DFT results

1. Hf-Rh compound HfRh (space group Pm-3m), (210) face: r²SCAN work function 3.80 eV